Computed values

## trigonal SrGeTeO₆ in P312, fixed SrSnTeO₆ cell
HSE06+BSE results
binding energy of the lowest direct exciton: 1.036 eV
energy of the lowest bright exciton: 3.593 eV
refractive index at 589 nm with excitons: 1.952

## tetragonal NaLaHfO₄ in P4/nmm, fixed NaLaTiO₄ cell
G0W0+BSE results
remark: doubtful
binding energy of the lowest direct exciton: 0.800 eV
refractive index at 589 nm with excitons: 1.940

## trigonal LaAlWO₆ in P312
HSE06+BSE results
remark: doubtful
binding energy of the lowest direct exciton: 0.813 eV
energy of the lowest bright exciton: 3.924 eV
refractive index at 589 nm with excitons: 2.176

## orthorhombic K₃F₂Cl in Immm
HSE06+BSE results
binding energy of the lowest direct exciton: 1.454 eV
energy of the lowest bright exciton: 5.156 eV
refractive index at 589 nm with excitons: 1.562